Formula & Space group & Case & Method & Remark & Result \\
\hline
monoclinic hafnium(IV) oxide & - & interstitial Au, spin magnetic moments of 0 and 1 μB in charge states +1 and 0, respectively & DD-r2SCAN + one-dimensional multiphonon theory with HSE06 coupling & one charge is never the lowest (negative U); from an extrapolated curve; near or past the s-wave limit, so it only shows fast capture; such values missed their lab check badly, and real capture can be far faster & direct multiphonon capture cross-section at 300 K (electron capture at charge +1) 1.4e-14 cm² \\
pristine Mo(110) & - & ordered monolayer of the amine C10H6F17N (R-NH2 → RNH2*, R = 1H,1H,2H,2H-perfluorodecyl), molecules packed at 2.86 per nm², 1 to a cell & r2SCAN+rVV10 on rev-vdW-DF2 geometries & this kind of calculation missed its lab check; such changes were mostly too negative & change in work function on coating -1.26 eV \\
free-standing (111) slab of polar orthorhombic (Pca21) Hf0.5Zr0.5O2 with 5 cation layers & - & alternating hafnium and zirconium planes, polar direction c, 1 by 2 cell of area 91 Å² in which the positive face gains 3 OH⁻ and the negative face gains 3 H⁺ & r2SCAN+rVV10 & not checked against measurements & mean bond length of O bound to 2 cations (at the polarization's negative face) 2.00 Å; mean Bader charge of O bound to 2 cations (at the polarization's negative face) -1.28 e; mean bond length of O bound to 3 cations (at the polarization's negative face) 2.16 Å; mean Bader charge of O bound to 3 cations (at the polarization's negative face) -1.34 e; mean bond length of O bound to 4 cations (at the polarization's negative face) 2.18 Å; mean Bader charge of O bound to 4 cations (at the polarization's negative face) -1.34 e \\
surface decomposition of SiHCl3* to SiHCl2* + Cl* on the Si termination of Mo3Si(110) & - & - & rev-vdW-DF2 & DFT didn't follow the whole path & Si-Cl distance in the transition state (breaking bond) 2.04 Å; magnitude of the transition state's imaginary frequency (rigid slab) 37 cm-1; net Bader charge on the adsorbate in the transition state -0.08 e; zero-point correction to the forward barrier 0.00 eV \\
aluminium nitride & P6_3mc & (0001) extrinsic stacking fault & HSE06 on r2SCAN geometries & not checked against measurements & fault energy 349 mJ/m² \\
added Ta atom in a-Cu50Ta50 & - & initial guess: largest voids, structure relaxed, mean across sites & PBEsol on r2SCAN geometries & not checked against measurements; a learned potential made the glass & solution energy (against bulk Ta) 0.89 eV \\
4H-carborundum & - & Ti replacing Si, 4H polytype, charge -1, spin 1/2, on the quasi-cubic site of Si, about C1 symmetry, nucleus: Si with 4 C at 1.84 to 1.90 Å, 3.18 Å from the atom with the most spin, the higher in isotropic coupling's size of 2 such & HSE06 & not fully relaxed; sensitive to the k-mesh; rough, as it's sensitive to the k-mesh; the isotropic part lacks core polarization & principal ²⁹Si hyperfine value (smallest in size) -36.9 MHz; principal ²⁹Si hyperfine value (middle in size) -37.1 MHz; principal ²⁹Si hyperfine value (largest in size) -41.4 MHz \\
bare Cu(111) surface & - & reaction RuO4 → RuO3* + O* at a full inhibitor layer of butylamine (bound by BuNH2 → C4H10N* + ½ H2; 6.1 per nm²), less one molecule per cell,, 1.48 nm² surface unit cell, gas-phase pressure of 10 Pa & transition-state theory on rev-vdW-DF2//r2SCAN+rVV10 & not checked against measurements; from a constrained structure, not a true saddle; with estimated vibrations & Arrhenius activation energy of the reaction from the adsorbed state (250 °C) 0.72 eV; log10 of the rate constant of the reaction from the adsorbed state in s⁻¹ (250 °C) 6.3; log10 of the reverse rate constant in s⁻¹ (250 °C) 12.6; log10 of the forward rate per site in s⁻¹, ignoring the reverse reaction (250 °C) 4.2 \\
Σ79 (11 1 6)[11-2] symmetric tilt grain boundary in bcc Ta & - & - & r²SCAN & not checked against measurements & work of separation to the crystal's plain, relaxed faces 3.97 J/m²; work of cleaving the perfect crystal on the boundary's planes 5.56 J/m² \\
non-crystalline In–Ga–Zn oxide with [In]:[Ga]:[Zn] = 1:1:2 & - & Ga atom (bonded to 5 O at 1.83 to 2.25 Å), quenched structure 3, no defects & LAK on r2SCAN geometries & such values missed their lab check; a learned potential made the glass & quadrupole coupling C_Q of ⁷¹Ga 26.7 MHz \\
amorphous InGaZnO4 & - & O atom (bonded to 2 In, 1 Ga and 1 Zn; 2.90 Å from the defect) at an O vacancy (charge 0; the missing O was bonded to 3 In and 1 Ga; nearest metals In at 1.5 Å, In at 2.1 Å, Ga at 2.5 Å, In at 2.8 Å and Ga at 3.5 Å) & HSE06 on r2SCAN geometries & such values missed their lab check; a learned potential made the glass & quadrupole coupling C_Q of ¹⁷O -3.93 MHz \\
the aqueous cleavage of the Si-Si bond of Si(OH)-Si across the dimer of a nine-atom cage cut from Si(100) and capped with H (a cluster model of silicon) by HF2⁻ & - & 3 further explicit waters, etchant at 1 mol/L, associative path & ωB97M-V/C-PCM//B3LYP-D4 & this method missed its lab check & Gibbs energy barrier at 25 °C (largest rise from the reactants or any minimum reached first) 49.7 kJ/mol; log10 of the Eyring rate per bond in s⁻¹ (25 °C, 1 mol/L of etchant) 4.1 \\
Gd-doped wurtzite GaN with Gd on 16.7% of cation sites & - & (0001) film, +2% biaxial strain, one Ga40Gd8N48 SQS & LDA & not checked against measurements & electromechanical coupling kt² 8.2 % \\
α-cristobalite SiO2(101) with 4.9 single silanols per nm² & - & O atom (in a molecule with no bond to the surface; bonded to S; accepting 2 H bonds from O) of intact adsorbed MeSO3H, coverage 0.61 per nm² & HSE06 ΔSCF on r2SCAN+rVV10 geometries & its lab check passed, but had no case like this & core-level O 1s binding energy (from the vacuum level of the adsorbate-free surface, calibrated to one measured line) 537.98 eV; core-level O 1s binding-energy shift (relative to the substrate's own line) 0.02 eV \\
TaSi2 & P6222 & Mo on Ta's site at the stacking fault on (0001), with a shift of 1/6[2-1-10] & r²SCAN & - & Bader charge of Mo (on the site nearest the fault plane) 0.27 e; distance from Mo to its nearest atom (on the site nearest the fault plane) 2.611 Å; Bader charge of Mo (far from the fault) 0.28 e; distance from Mo to its nearest atom (far from the fault) 2.577 Å; relaxation volume (far from the fault) -3.1 Å³ \\
fourth transition state in the aqueous cleavage of the Si-N bond of Si(NH2)3-NH2 (a cluster model of silicon nitride) by water (helped by H2SO4) & - & 3 further explicit waters, etchant at 1 mol/L, its parts already together, associative path; at this point: Si-N breaks & ωB97M-V/SMD//B3LYP-D4 & - & Si-N Wiberg bond order (bond to the leaving group) 0.07; intrinsic atomic orbital charge on the central Si 1.85 e; intrinsic atomic orbital charge on the leaving N -0.88 e \\
TiSi2 & Fddd & Cr on Ti's site at the stacking fault on (001), with a shift of 1/4[110], axes b < a < c & RPBE on r2SCAN geometries & not checked against measurements & segregation energy (on the site nearest the fault plane, negative if bound) -0.035 eV; segregation energy (on the lowest site near the fault, negative if bound) -0.054 eV \\
otherwise clean Si(001)-(2×1) with a Ge top layer & - & reaction C(CH3)3* → H* + CH2C(CH3)2(g) (β-hydride elimination; the group's β H atom goes to a surface Ge atom that is two bonds from its site) at the two atoms of one dimer (Ge-C(CH3)3 and Ge-H), cell cross-section 2.36 nm² parallel to the surface & transition-state theory on HSE06-D3(BJ)//r2SCAN+rVV10 & not checked against measurements; a spin crossing wasn't calculated; a state with two lone dangling bonds may have a lower, spin-polarized form & log10 of the rate constant of crossing the barrier in s⁻¹ (400 °C) -1.1; log10 of the rate constant of crossing the barrier in s⁻¹ (600 °C) 2.2; log10 of the rate constant of crossing the barrier in s⁻¹ (800 °C) 4.3; log10 of the rate constant of crossing the barrier in s⁻¹ (1000 °C) 5.8 \\
monoclinic (P21/c) ZrO2 with N on 3.12% of the anion sites and F on 3.12% of the anion sites & - & fully relaxed Zr32O60N2F2 supercell & LDA & - & mean static permittivity (at fixed strain) 19.2; lowest principal static permittivity (at fixed strain) 16.1; middle principal static permittivity (at fixed strain) 20.3; highest principal static permittivity (at fixed strain) 21.3 \\
Ru(0001) + (2×2)-O_hcp at θ = 1/4 & - & reaction RuCp2 → C10H9Ru* + H* (by C-H scission, on the surface's metal atoms; RuCp2 = bis(cyclopentadienyl)ruthenium), cell footprint 1.01 nm² & r2SCAN+rVV10 & - & C-H distance at the transition state (a bond that the reaction breaks) 1.64 Å; lower bound on the transition state's imaginary frequency 786 cm-1; zero-point correction to the transition-state energy (relative to the separated reactants) -0.19 eV \\
perovskite SrTiO3:Ca (4 Ca_Sr per 8 f.u.) & - & one quasi-random cell, (001) film at +1% biaxial strain, space group Pm & PBEsol & not checked against measurements; for one orientation of the dopants & lowest zone-center optical phonon (40-atom cell, no LO-TO splitting) 36 cm-1; highest zone-center optical phonon (40-atom cell, no LO-TO splitting) 809 cm-1 \\
OH⁻-induced splitting of the Ti–O bond in a water-solvated titanium silicate cluster (Ti(OH)3-OSi(OH)3) & - & with 3 extra water molecules treated explicitly, 1 mol L⁻¹ etchant, via hydrolysis & ωB97M-V/C-PCM//B3LYP-D4 & this method missed its lab check; the vibrations don't confirm a saddle; includes the metal's uptake of water; the metal may hold too few waters; forms with a further bridge, which can be much lower, were left out & Gibbs energy of the transition state relative to the separated reactants (Ti-O breaks, 25 °C) -23.0 kJ/mol \\
dissociative electron ionisation of an isolated IrHCl2 molecule giving neutral IrHCl, Cl⁺ and 2 outgoing electrons & - & - & ωB97M-V//ωB97X-D3(BJ) & not checked against measurements & thermochemical threshold energy at 0 K 16.69 eV \\
the gas-phase reaction AlH2(acac) → AlH(CH3C(O)CHC(CH2)O) + H2 & - & acac: acetylacetonate & transition-state theory on CCSD(T)//PBE0-D3(BJ) with Lindemann falloff & the same calculation in ωB97M-V missed its lab check on main-group rates & log10 of the rate constant in s⁻¹ (300 °C, in 100 Pa of N2) -5.3 \\
gaseous AuBr2⁺ & - & singlet, rearranged, cation of: gold dibromide & ωB97X-D3(BJ) & a ground state's spin is unsure; the ion may have a lower form & shortest Au-Br distance 2.436 Å; Br-Au-Br angle 38 degrees \\
a 2-atom Ti cluster on TiN(111), with a full layer of F in the places of the next N & - & lowest form found, including any reaction with the surface & PBEsol & the same calculation in r2SCAN+rVV10 missed its lab check; it reacts with the surface, and a lower structure may well be missing; an idealized termination & binding energy per atom against isolated adatoms (positive if bound) 0.72 eV; energy per atom relative to the bulk metal 1.72 eV; binding energy per atom against free atoms (positive if bound) 4.10 eV \\
Al in place of Ta in a stack of (001) monoclinic HfO$_{2}$ between (001) TaC electrodes & - & in the electrode's outer plane at interface 1, at a site bonded to 5 C + 1 O, 7.5×10¹³ per cm² & HSE06 & one site in one model; includes another atom's leaving its site; another form of the defect shifts it differently; only its sign was checked against measurements & shift of the electron barrier (positive if the effective work function rises) 0.26 eV \\
Si–H bond scission by HF(aq) in the Si(SiH3)F2–H cluster model of Si & - & plus 3 explicit H2O, etchant conc. 1 M, proceeding associatively & ωB97M-V/SMD//B3LYP-D4 & this method missed its lab check & Gibbs energy barrier at 25 °C (largest rise from the reactants or any minimum reached first) 51.4 kJ/mol; log10 of the Eyring rate per bond in s⁻¹ (25 °C, 1 mol/L of etchant) 3.8; log10 of the second-order Eyring rate constant per bond in L mol⁻¹ s⁻¹ (25 °C, dilute limit) 3.8 \\
one Ag atom on free-standing pristine monolayer h-BN, at 6% biaxial tension & - & - & RPBE on r2SCAN+rVV10 geometries & not checked against measurements & barrier to pass through the sheet from where it lands 6.78 eV \\
gaseous Ir(iPr-amd) & - & name: (N,N'-diisopropylacetamidinato)iridium & r2SCAN-D4//ωB97X-D3(BJ) & not checked against measurements & vertical ionization energy 5.84 eV; adiabatic ionization energy 5.68 eV; vertical electron affinity 0.46 eV \\
wurtzite gallium mononitride & - & O-vacancy pair (O_N–V_N), most favourable atomic arrangement for each defect charge & r²SCAN & not checked against measurements & relaxation volume (charge 0) -1.5 Å³; slope of the formation energy with tensile biaxial strain in the (001) plane (charge 0) 37 meV/%; slope of the formation energy with tensile strain under uniaxial stress along [100] (charge 0, minimum over orientations) -31 meV/%; slope of the formation energy with tensile strain under uniaxial stress along [100] (charge 0, maximum over orientations) 99 meV/% \\
Al(C2H5)F* fragmentation step giving AlF* + C2H5* on a RhAl(110) slab with an Al/Rh mixed termination & - & - & r2SCAN+rVV10//rev-vdW-DF2 & this method puts whole depositions too far uphill & reaction energy (each species adsorbed separately) 0.21 eV \\